DFT results

At the rev-vdW-DF2 level, CHCHCHC adsorbed on Ru(0001) already carrying 3.9 N adatoms per square nanometre (slab cell with a surface area of 1.02 nm²) (remark: the layer rearranges into a higher form than its reference, and a lower one may exist; the search may have missed a lower arrangement of the layer) shows a net charge of the adsorbed species by Bader analysis of -0.73 e, a ΔΦ_ads of -0.53 eV and a highest adsorbate normal-mode frequency (harmonic approximation) of 3073 cm-1.

According to rev-vdW-DF2, Ir(cyclo[CCHCHCHCH])(CO)2 adsorbed on Ir(111) has a net charge of the adsorbed species by Bader analysis of -0.23 e, a work-function difference between the surface with and without the adsorbate, one adsorbate per 1.61 nm² of -0.36 eV and a highest adsorbate normal-mode frequency (harmonic approximation) of 3094 cm-1.

According to r2SCAN+rVV10, CHF3 adsorbate on non-crystalline SiO2 with an areal density of 4.1 OH groups per nm² (undissociated, 0.69 molecules/nm²) (remark: one small patch, and a learned potential made the glass; the surface is metastable, as it has a lower form) has a net charge of the adsorbed species by Bader partitioning of -0.02 e and a vacuum energy level shift on adsorption of -0.10 eV.

At the rev-vdW-DF2 level, Mo(CO) on Mo(111) shows a net charge of the adsorbed species by Bader analysis of -0.77 e, a work-function difference between the surface with and without the adsorbate, one adsorbate per 1.2 nm² of 0.14 eV and a highest adsorbate normal-mode frequency (harmonic approximation) of 1329 cm-1.